Simulation summary

SrMg4La (F-43m), neutral Mg interstitial, 24-atom cell; r2SCAN; D(E) averaged from about 0.4 eV below to about 0.4 eV above E_F: 0.725 states/eV per atom
Cu5Se2O (P2_1/m), phosphorus replacing selenium (PSe), 1 in every 8 substituted; PBEsol; D(E) averaged from about 0.4 eV below to about 0.4 eV above E_F: 0.375 states/eV per atom
HfZr2NbN4 (P4/mmm); r2SCAN; D(E) averaged from about 0.4 eV below to about 0.4 eV above E_F: 0.320 states/eV per atom
V2CrMn (P4/mmm), molybdenum replacing manganese (Mo_Mn), 1 in every 8 substituted; HSE06; D(E) averaged from about 0.4 eV below to about 0.4 eV above E_F: 0.503 states/eV per atom
MgScRh4 (F-43m); LDA; D(E) averaged from about 0.4 eV below to about 0.4 eV above E_F: 0.891 states/eV per atom
HfZr5In6 (Immm), Ta substituting for Zr (site 3 of 3), 1 in 15; HSE06; D(E) averaged from about 0.4 eV below to about 0.4 eV above E_F: 0.475 states/eV per atom
TiTaNb2N4 (P4mm), neutral vacant nitrogen site (VN) (next to 1 Nb, 1 Ta and 4 Ti), 32-atom simulation cell; HSE06; D(E) averaged from about 0.4 eV below to about 0.4 eV above E_F: 0.373 states/eV per atom
Cr2GaSe4 (Fd-3m), neutral interstitial argon (Ar_i), 28-atom simulation cell; r2SCAN+rVV10; D(E) averaged from about 0.4 eV below to about 0.4 eV above E_F: 0.227 states/eV per atom; degree of spin polarisation around E_F: 66.49 %; M_tot per cell: 25.4 μB; maximum spin magnetic moment on a single atom: 3.270 μB